Computed values

According to r²SCAN, PbLuCuSeS2 in Cmcm has a formation energy of -1.22 eV/atom.
According to r²SCAN, ZrPdAu in I4mm has a formation energy of -0.80 eV/atom.
At the r²SCAN level, Ca7Mg3 in C2/m shows a formation energy of -0.02 eV/atom.
According to r²SCAN+rVV10, TmTe3 in Cmcm has a formation energy of -1.02 eV/atom.
According to r²SCAN, BaRh2In2 in I4/mmm has a formation energy of -0.49 eV/atom.
According to r²SCAN+rVV10, Ag2HgAuCl6 in P1 has a formation energy of -0.60 eV/atom.
At the r²SCAN level, Mg5Ag3 in I4/mmm shows a formation energy of -0.15 eV/atom.
At the r²SCAN level, La3RhAu in Cmcm shows a formation energy of -0.71 eV/atom.
At the r²SCAN level, CaAu5Zn2 in Immm shows a formation energy of -0.35 eV/atom.
At the r²SCAN level, LaScPd3 in P21/c shows a formation energy of -0.84 eV/atom.
According to r²SCAN, SrPd6As4 in P-6m2 has a formation energy of -0.55 eV/atom.
According to r²SCAN, TlPb2NpO8 in Cmmm has a formation energy of -1.59 eV/atom.
At the r²SCAN level, MgPd4Ga2Al in R-3m shows a formation energy of -0.73 eV/atom.
At the r²SCAN level, Sc11Mg9Zn4 in Cmmm shows a formation energy of -0.14 eV/atom.
At the r²SCAN level, witherite (barium carbonate) in Pnma shows a formation energy of -2.45 eV/atom. In experiments on BaCO3 (Pnma), the formation enthalpy is -291.3 kcal/mol (witherite, single crystal, 298 K).
According to r²SCAN+U, KNpPuBr6 in P-31c has a formation energy of -1.95 eV/atom.